Calculated properties

## 4H-silicon carbide (P6<sub>3</sub>mc, hexagonal), F incorporated on the C sublattice complexed with Si on the C site, 4H polytype, charge 0, spin 1/2, on the quasi-cubic site of C and the quasi-cubic site of C, about C1 symmetry, nucleus: Si with 4 C at 1.85 to 1.90 Å, 2.97 Å from the atom with the most spin
hybrid DFT (HSE06) results
remark: the isotropic part lacks core polarization
weakest principal silicon-29 hyperfine coupling: -23.1 MHz
middle principal silicon-29 HFC value by magnitude: -23.7 MHz
largest-magnitude principal value of the ²⁹Si hyperfine tensor: -26.6 MHz

## silicon, substitutional Au impurity complexed with interstitial Mn, charge 0, spin 2, about Cs symmetry, nucleus: Si with 4 Si at 2.32 to 2.43 Å and 1 Mn at 2.50 Å, 2.5 Å from the atom with the most spin
hybrid DFT (HSE06) results
remark: sensitive to the k-mesh; the isotropic part lacks core polarization
weakest principal silicon-29 hyperfine coupling: 3.07 MHz
middle principal silicon-29 HFC value by magnitude: 3.31 MHz
largest-magnitude principal value of the ²⁹Si hyperfine tensor: 6.95 MHz